Calculated properties

compound  symmetry  functional  minimum optical phonon frequency ω_min at the Γ point (imaginary modes negative) [cm^-1]
Ti7HfN8  P2/m  GFN1-xTB (tight binding)  97.70